First-principles data

Formula & Symmetry & System & Method & Remark & ΔE$_{sub}$ [eV] \\
\hline
Ca$_4$Ag$_3$Ge & R$\bar{3}$m, no. 166 & Bi$_{\mathrm{Ge}}$, substitution level 1/4 & PET-OMat-S (machine-learned potential) & - & -0.30 \\
CsLiHgSe2 & I-4m2 & Co substituting for Li, 1 in 5 & SOGGA & doubtful & 3.51 \\